Calculated properties

[HSE06] Cs2NaAlSb2 (space group Ibam): calculated bandgap energy = 1.77 eV
[HSE06] ZnZr4N3 (space group P63/mmc): calculated bandgap energy = 0.00 eV